Computed values

Crystal & Symmetry & System & Method & Remark & Result \\
\hline
tetragonal RbPd5Pb3 & P4/mmm & (001) slab & DFT-r2SCAN & - & E_vac − EF 1.33 eV \\
CdTe doped to 10^17.2 cm⁻³ with phosphorus and grown at 1000 °C with the anion chemical potential a fraction 0.1 of the way from the anion-poor to the anion-rich limit & - & - & our DFT code (r2SCAN) & - & base-10 logarithm of the hole concentration per cm³ 17.49; acceptor binding energy 0.0498 eV; supersaturation (μ − μ_sat) -1.21 eV \\
⅔ Cl + ⅓ As on Ge(111) at +3% strain & - & - & VASP (PBE) & counted from the hydrogen-terminated face & surface stress change 0.520 N/m \\
tetragonal K2CdBr2F2 & I4/mmm & (001) slab & HSE06, with the vacuum from r2SCAN+rVV10 & - & IP_HSE06 7.68 eV; EA (HSE06) 3.05 eV \\
tetragonal Dy5Pd2Cd & I4/mcm & - & DFT-r2SCAN & - & atomic volume 25.4 Å^3/atom \\
(111)-oriented silicon with 66.7% H and 33.3% I surface coverage at +2% strain & - & - & VASP (HSE06) & - & ionization energy 5.36 eV; EA 4.33 eV \\
Pd5GaP & P4/mmm & - & DFT-r2SCAN & - & magnetic moment 0.00 μ_B/atom \\
tetragonal Hg4OF6 & P42/nmc & - & DFT-r2SCAN & - & magnetic moment 0.00 μ_B/atom \\
Ag2CrO4 & Fddd & - & DFT-HSE06 & - & calculated Eg^dir 1.56 eV \\
GaP incorporating 20% GaAs and 10^19.2 magnesium atoms per cm³, grown at 1000 °C with anion share 0 under a hydrogen pressure of 10^−1.5 bar and subsequently heat-treated at 375 °C & - & - & VASP (PBEsol with hybrid band edges) & - & base-10 logarithm of the hole concentration per cm³ 18.45; log₁₀ of the charge carried by compensating defects in e per cm³ 18.76; log₁₀(solubility/cm⁻³) 18.30; supersaturation (μ − μ_sat) 0.224 eV \\
tetragonal SmNiPdP2 & I-4m2 & - & DFT-r2SCAN & - & atomic volume 15.6 Å^3/atom \\
Al2O3: α-Al2O3 with 1 Hf added, and 1 Al and 2 O removed, in charge state +1, structure cdc73e & - & - & our DFT code (PBEsol) & - & energy change from the start 0.49 eV \\
tetragonal GdCuOSe & P4/nmm & - & DFT-r2SCAN & - & magnetic moment 0.00 μ_B/atom \\
cubic MgSc2O4 & Fd-3m & - & DFT-r2SCAN & - & atomic volume 11.9 Å^3/atom \\
HfO2: monoclinic HfO2 with 2 Al and 2 H added, and 2 Hf and 1 O removed, in charge state +2, structure 1baeb8 & - & - & our DFT code (PBEsol) & - & energy change from the start 0.49 eV \\
monoclinic NaLaSiSe4 & P21 & - & r2SCAN+rVV10 & - & atomic volume 26.6 Å^3/atom \\
tetragonal Li2Sr2Ta3O10 & I4/mmm & - & DFT-r2SCAN & - & magnetic moment 0.00 μ_B/atom \\
monoclinic V2WO8 & Cm & - & DFT-r2SCAN & - & formation enthalpy -2.39 eV atom⁻¹ \\
cubic RbKSiF6 & F-43m & - & DFT-r2SCAN & - & calculated Eg^dir 8.39 eV \\
ε-Au3In & - & (100) slab & r2SCAN+rVV10 & - & E_vac − EF 4.89 eV \\
ThNi & I41/amd & - & DFT-PBE & - & formation enthalpy -0.41 eV atom⁻¹ \\
triclinic AgPt7O16 & P-1 & - & DFT-r2SCAN & - & formation enthalpy -0.53 eV atom⁻¹ \\
SiC: 4H-SiC with 2 Cl and 1 H added, in charge state +2, structure 213afd & - & - & our DFT code (PBEsol) & - & energy change from the start -0.88 eV \\
CaNi2As2 & I4/mmm & - & r2SCAN+rVV10 & - & magnetic moment 0.00 μ_B/atom \\
monoclinic Tl2Ba2Pb3F12 & C2/m & temperature: 1600 & PET-MAD, by classical dynamics at 300 K & - & linear CTE at 300 K (MD, universal potential) 29.9 ppm/K \\
rhombohedral TlLuS2 & R-3m & - & DFT-HSE06 & - & calculated E_gap 1.72 eV \\
cubic ordered Ba0.5Sr0.5ZrO3 & Fm-3m & - & diffusion Monte Carlo on cohesion (with LDA's fixed nodes) & - & atomisation energy per atom calculated with diffusion QMC 6.73 eV atom⁻¹ \\
tetragonal CsRu2Se2 & I4/mmm & (001) slab & DFT-PBE & - & E_vac − EF 1.61 eV \\
trigonal ordered Hf0.5Zr0.5O & P321 & - & DFT-r2SCAN & - & magnetic moment 0.00 μ_B/atom \\
orthorhombic CsTl2I3 & Immm & - & r2SCAN+rVV10 & - & formation enthalpy -1.00 eV atom⁻¹ \\
trigonal Al2Hf5N8 & P-3m1 & - & DFT-r2SCAN & - & magnetic moment 0.00 μ_B/atom \\
trigonal Ho2O2Se & P-3m1 & - & DFT-r2SCAN & 4f moments left out & magnetic moment 0.00 μ_B/atom \\